[MACE-MPA-0 (machine-learned potential)] LuSc2N3 (P-3m1): V/N = 12 Å³/atom
[SevenNet-l3i5 (machine-learned potential)] AlIn3O6 (Cm): V/N = 13 Å³/atom
[SevenNet-0 (machine-learned potential)] HfCoIrSi2 (Cmme): V/N = 14 Å³/atom
[PET-MAD-S 1.6 (machine-learned potential)] KRbMg4As2S2 (C222): V/N = 30 Å³/atom